DFT results

DFT (PBEsol) predicts that CaPtO3 (Cmcm) (+0.75% [100]/[010] shear strain) has a strain-induced change in total energy of 0.173 meV per atom and a shear stress component of 0.645 GPa.
PET-OMat-S (machine-learned potential) gives CoIn6 (P4/mmm) (uniaxial strain ε = +1% along [100]) a strain-induced change in total energy of 0.216 meV per atom and a σ (uniaxial, tension positive) of 0.330 GPa.
MACE-MPA-0 (machine-learned potential) predicts that URhIn (P-62m) ((0001) biaxial strain, ε = +1%) has a strain-induced change in total energy of 0.967 meV per atom and an average in-plane stress (tensile positive) of 0.717 GPa.
PET-OMat-S (machine-learned potential) predicts that Ag2GeSiTe4 (Fmm2) (uniaxial strain ε = -1% along [001]) has a strain-induced change in total energy of 0.182 meV per atom and a σ (uniaxial, tension positive) of -0.184 GPa.